crystal, space group, system, theory, remark, result
4H-carborundum, -, "complex formed by interstitial fluorine and interstitial fluorine, 4H polytype, charge -1, spin 1/2, about Cs symmetry, nucleus: Si with 4 C at 1.85 to 1.89 Å, 4.41 Å from the atom with the most spin", HSE06, this charge is never the stable one, Voronoi spin population of the atom 0.005 electrons; s-projected spin magnetization within the atom's PAW sphere 0.001 electrons; PAW-sphere p spin population of the atom 0.003 electrons
elementary step *HCl → *Cl + *H on the Al/Co-terminated (110) surface of CoAl, -, -, optB88-vdW//rev-vdW-DF2, the same calculation in rev-vdW-DF2 missed its lab check; the saddle is mainly another motion than the bond's breaking, barrier height from the adsorbed reactant to the transition state 0.06 eV; transition-state energy relative to the gas-phase reactant -0.23 eV
a free-standing (111) film of 5 cation layers cut from monoclinic (P21/c) HfO2, -, with 1 × (O replaced by 2 Cl) on each face per 49 Å² cell, LDA on r²SCAN+rVV10 geometries, not checked against measurements, "surface energy σ (mean of both faces, relative to the crystal and free HCl and H2O at 0 K) 1.07 J/m²; energy with respect to the bulk monoclinic (P21/c) phase and isolated HCl and H2O molecules at 0 K 323.5 meV per cation; formation energy of the Cl-substituted slab from the clean slab and HCl with loss of H2O, per O replaced by 2 Cl (negative if favourable) -1.751 eV; magnitude of the vacuum potential step across the slab 0.00 eV"
"Al0.67Sc0.33N (wurtzite), Gd content 16.7% of cation sites", -, "stress-free, Al24Sc16Gd8N48 SQS supercell, one configuration", HSE06, -, "ε_11^S (static, ⊥ c) 10.58; clamped static relative permittivity along the c axis 15.20"
amorphous Al2O3 with 7.2 OH/nm², -, "reaction Hf(NO3)4 → Hf(NO3)3* + NO3*, 1.11 nm² supercell", optB88-vdW//r²SCAN+rVV10, not checked against measurements; one patch of a glass that a learned potential made; other bonds change too; the slab has a lower form, "ΔE, separated reactants → adsorbed products, annealed surface -1.68 eV"
gas-phase dissociative ionization e⁻ + Se(iPr)Cl → Se(iPr) + Cl⁺ + 2 e⁻, -, -, B2GP-PLYP-D3(BJ)//ωB97X-D3(BJ), not checked against measurements, thermochemical reaction threshold ΔE(0 K) 15.52 eV
"Al0.67Sc0.33N (wurtzite), Ga content 16.7% of cation sites", -, "biaxially strained (+3%) (0001) film, single Al24Sc16Ga8N48 SQS, coherent polarization reversal through the layered hexagonal phase", r2SCAN, not checked against measurements, "polarisation switching barrier 116.7 meV per formula unit; energy of the switched state relative to the initial state, with the dopant sites unchanged 2.8 meV per formula unit"
a-Ga2O3, -, "Ga atom (bonded to 4 O; 3.99 Å from the defect) at interstitial H (charge -1; as a hydroxyl; nearest metals Ga at 2.4 Å, Ga at 2.4 Å, Ga at 2.5 Å, Ga at 2.8 Å and Ga at 3.2 Å)", LAK on r²SCAN geometries, "such values missed their lab check; a learned potential made the glass; metals trap two of the electrons, and in HSE06 such forms are almost never as stable as charge +1; includes a lasting rearrangement of the glass; the sign means little, as η is near 1", C_Q (e²qQ/h) of ⁷¹Ga -18.0 MHz
gaseous 2-dimethylaminoethanol (Hdmae), -, "C atom (bonded to 2 H, N and C), in the isolated-molecule limit", RPBE ΔSCF on r²SCAN+rVV10 geometries, -, "C 1s CEBE (vs. vacuum, calibrated to one measured line) 291.33 eV; C 1s chemical shift referenced to the carbon atom bonded to 4 H in the free CH4 molecule 0.49 eV"
tetragonal (P42/nmc) Hf0.5Zr0.5O2 co-doped with 12.5 at.% Ga and 12.5 at.% Ta (cation basis), -, "stress-free, Hf12Zr12Ga4Ta4O64 SQS supercell, one configuration", LDA, "not checked against measurements; the tetragonal cell is distorted, and is tetragonal only on average; the cell is held, and may deform if free", orientationally averaged ε_∞ 5.36
reaction MoH2Cp2* → MoH2(cyclo[CCHCHCHCH])(Cp)* + H* on Si-terminated hexagonal MoSi2(10-11), -, -, r²SCAN+rVV10//rev-vdW-DF2, the same calculation in rev-vdW-DF2 missed its lab check, barrier height from the adsorbed reactant to the transition state 0.79 eV; transition-state energy relative to the gas-phase reactant -0.54 eV
"Mg,O-codoped wurtzite Al0.67Sc0.33N with 2.08% of the cation sites occupied by Mg and 2.08% of the anion sites by O", -, "stress-free, Al31Sc16MgN47O SQS supercell, one configuration", PBEsol, -, longitudinal wave velocity along the c axis at constant electric displacement 8.40 km/s
H-passivated Si(100)-2×1 with each dimer atom bonded to one H, -, "reaction SiH3(NSi2H6) → SiH3* + NSi2H6* (opening one of the surface's Si-Si bonds), 1.18 nm² surface unit cell, gas-phase pressure of 10 Pa", transition-state theory on optB88-vdW//r²SCAN+rVV10, r2SCAN+rVV10 missed its lab check on sticking probabilities; with estimated vibrations, decadic logarithm of the rate coefficient in s⁻¹ for reaction out of the adsorbed state at 250 °C -6.7
amorphous Ga-Zn oxide (Ga:Zn = 1:5), -, metal atom (of those within 4 Å) whose 1s level changes most at an O vacancy (charge +2), LAK on r²SCAN geometries, such values missed their lab check; a learned potential made the glass; some sites include a lasting rearrangement of the glass, average magnitude of C_Q(⁶⁷Zn) over 7 such Zn sites 49.9 MHz; minimum absolute nuclear quadrupole coupling constant C_Q of zinc-67 among 7 sites where that atom is zinc 29.2 MHz; ⁶⁷Zn C_Q magnitude (max of 7 Zn sites) 58.1 MHz; standard deviation (1σ) of the magnitude of the ⁶⁷Zn quadrupolar coupling constant C_Q over 7 Zn sites 9.5 MHz
gaseous Hf(tBu)(OMe)3, -, name: (tert-butyl)trimethoxohafnium, B2GP-PLYP-D3(BJ)//ωB97X-D3(BJ), not checked against measurements, VIE 7.73 eV; adiabatic IE 6.92 eV
h-boron nitride, P6_3/mmc, "carbon-on-boron substitution, at the measured lattice, charge 0, spin 1/2, about C3v symmetry, nucleus: N with 3 B at 1.44 to 1.45 Å, 2.89 Å from the atom with the most spin, mean of 3 alike", PBEsol on HSE06 geometries, -, isotropic part of the nitrogen-14 hyperfine tensor -0.33 MHz; b(¹⁴N) in A∥ = a + 2b 0.73 MHz; ¹⁴N NQCC 0.07 MHz; Voronoi spin population of the atom 0.013 electrons
adsorbed N2 on Ru(10-11), -, -, detailed balance with unit sticking on optB88-vdW//rev-vdW-DF2, the same calculation in rev-vdW-DF2 missed its lab check on binding energies, log₁₀ of the desorption rate coefficient in s⁻¹ at 200 °C 8.1; log₁₀ of the desorption rate coefficient in s⁻¹ at 300 °C 9.5; log₁₀ of the desorption rate coefficient in s⁻¹ at 400 °C 10.5
Ta-terminated rock-salt TaN(111) / C54 TiSi2(001) junction, -, "stack given bottom-up, 7 surface cells matched to 3, strains of up to 0.3%, close-packed rows twisted 18° from one crystal to the next, shortest axis a, longest axis c", r2SCAN, an idealized interface, net Bader charge per unit area on the bottom TaN layer 2.3 e/nm²; areal net Bader charge of the upper TiSi2 -2.3 e/nm²
reaction NH* + O* → OH* + N* on Mo/N-terminated β-Mo2N(001), -, -, harmonic transition-state theory on optB88-vdW//rev-vdW-DF2, "the same calculation in rev-vdW-DF2 missed its lab check on barriers; the barrier may be too low, as DFT didn't follow the whole path; a much lower path may exist", "log10 of the forward rate coefficient in s⁻¹ per surface site at 200 °C, for unit coverages of the reactants -0.6; log10 of the forward rate coefficient in s⁻¹ per surface site at 300 °C, for unit coverages of the reactants 1.7; log10 of the forward rate coefficient in s⁻¹ per surface site at 400 °C, for unit coverages of the reactants 3.3; log₁₀(k_−1/s⁻¹), reverse step, per site with θ = 1 for each reacting adsorbate, T = 300 °C 4.3"
gaseous MoCl2(CO)3, -, name: tricarbonyldichloromolybdenum, ωB97X-D3(BJ), a ground state's spin is unsure, minimum center–ligand bond length r(Mo–Cl) 2.288 angstrom; maximum Mo–Cl distance (central atom to ligand) 2.329 angstrom; minimum center–ligand bond length r(Mo–C) 1.983 angstrom; maximum Mo–C distance (central atom to ligand) 2.015 angstrom; C-Mo-C bond angle (min.) 77 °; largest ∠C–Mo–C 101 °
copper (Cu), Fm-3m, "solute Mo on the (111) surface, Mo substituting for a surface-layer Cu atom at the foot of the close-packed B-type step (triangular microfacet) on unreconstructed vicinal (332), terrace width 11.7 Å, one Mo per 7.6 Å of step", PBEsol, converged only to about 0.04 eV, work function change relative to the clean surface 0.15 eV
strontium calcium indium germanide SrCa2In2Ge, Cmcm, "structure optimized with r2SCAN, axes chosen so that c > b > a", HSE06, -, "product of bulk resistivity and electron mean free path for current along a, with constant mean free path 14.5 ×10⁻¹⁶ Ω m²; ρ₀λ product along b (constant mean free path approximation) 96.0 ×10⁻¹⁶ Ω m²; ρλ along the c axis at constant λ 117 ×10⁻¹⁶ Ω m²; ρλ product (constant mean free path, from the direction-averaged conductivity) 34.0 ×10⁻¹⁶ Ω m²"
HF attack on Si(OH)3-OH in water with cleavage of the Si-O bond, -, "no further explicit waters, etchant at 1 mol/L, associative path", r²SCAN-D4/SMD//B3LYP-D4, "this method missed its lab check; in ωB97M-V/SMD it lies below a neighboring minimum, so is no barrier from that side", ΔG‡(TS2) with respect to the separated reactants for Si–O bond scission at 25 °C 0.1 kJ mol⁻¹
transition state for diffusion of N into the Si-terminated C54-TiSi2(111) surface, -, "axes a < b < c, the most weakly bound atom of an adsorbed layer of 4.4 N atoms/nm² (3 per cell), with the others left on the surface, between its most stable site on the surface and that up to 2.15 Å deep", rev-vdW-DF2, the clean surface is partly reconstructed, "lower frequency of the two N modes orthogonal to the reaction coordinate in a rigid host 419 1/cm; N local vibrational mode (LVM) frequency, higher of two normal to the migration path, host frozen 588 1/cm"
β-trisilicon tetranitride, -, "manganese-on-silicon substitution, charge 0, spin 3/2, about Cs symmetry, nucleus: Si with 4 N at 1.69 to 1.74 Å, 2.97 Å from the atom with the most spin, mean of 2 alike", HSE06, the isotropic part lacks core polarization, smallest-magnitude principal value of the ²⁹Si hyperfine tensor -6.06 MHz; middle principal silicon-29 HFC value by magnitude -6.75 MHz; largest-magnitude principal value of the ²⁹Si hyperfine tensor -8.59 MHz
gas-phase dissociative ionization e⁻ + GaBr3(NCMe) → GaBr3 + MeCN⁺ + 2 e⁻, -, NCMe: acetonitrile, B2GP-PLYP-D3(BJ)//ωB97X-D3(BJ), not checked against measurements, thermochemical reaction threshold ΔE(0 K) 12.95 eV
"elementary step cyclo[CH(O)CH2CH2CHCHCH]* → 1,3-CHD* + O* over W(110)", -, "chd: 1,3-cyclohexadiene", harmonic transition-state theory on optB88-vdW//rev-vdW-DF2, the same calculation in rev-vdW-DF2 missed its lab check on barriers, "200 °C forward rate constant, log10(k/s⁻¹) 10.8; 300 °C forward rate constant, log10(k/s⁻¹) 11.2; 400 °C forward rate constant, log10(k/s⁻¹) 11.6; log₁₀(k_−1/s⁻¹), reverse step, per site with θ = 1 for each reacting adsorbate, T = 300 °C -1.7"
a free-standing (011) film of 8 cation layers cut from monoclinic (P21/c) Hf0.5Zr0.5O2, -, "Hf and Zr in alternate planes, with 2 × (O replaced by 2 F) on each face per 38 Å² cell", PBEsol on r²SCAN+rVV10 geometries, not checked against measurements, "surface energy σ (mean of both faces, relative to the crystal and free HF and H2O at 0 K) -0.43 J/m²; energy with respect to the bulk monoclinic (P21/c) phase and isolated HF and H2O molecules at 0 K -125.4 meV per cation; formation energy of the F-substituted slab from the clean slab and HF with loss of H2O, per O replaced by 2 F (negative if favourable) -2.330 eV; magnitude of the vacuum potential step across the slab 0.00 eV"
a-InGaZnO4, -, "Ga atom (bonded to 6 O; to 5 O without the defect; 3.42 Å from the defect) at interstitial H (charge -1; as a hydroxyl; nearest metals Ga at 2.3 Å, In at 2.4 Å, Ga at 2.4 Å, Ga at 2.6 Å and In at 3.0 Å)", HSE06 on r²SCAN geometries, "such values missed their lab check; a learned potential made the glass; metals trap two of the electrons, and in HSE06 such forms are almost never as stable as charge +1; includes a lasting rearrangement of the glass", C_Q (e²qQ/h) of ⁷¹Ga -19.3 MHz
CoSi(100) slab with one Zn atom substituted at the Co site 0.9 Å below its Co/Si-terminated surface, -, Zn moves off-site on relaxation, rev-vdW-DF2, this method missed its lab check on pure metals; the clean slab may be magnetic, "substitution energy ΔE_sub (Zn source: solid Zn, Co sink: bulk ferromagnetic Co) 0.91 eV"
gaseous Rh(MeCp), -, name: (methylcyclopentadienyl)rhodium, PBE0-D3(BJ)//ωB97X-D3(BJ), not checked against measurements, VIE 6.46 eV; adiabatic IE 6.26 eV; EA (vertical) 0.59 eV; EA_ad 0.62 eV; vertical photodetachment energy of the anion 0.66 eV
"Al-doped 4H-SiC (P6₃mc, 1.56% of C sites substituted, 7.6×10²⁰ cm⁻³)", -, "periodically repeated neutral dopants, h site coordinated by 4 Si, r2SCAN lattice constants of the pristine host, site symmetry 3m, no SOC", r2SCAN, "not checked against measurements; another form is close in energy, and other methods may prefer it; one dopant per cell can't show mixed charge states", number of free carriers per dopant atom in the host bands 0.00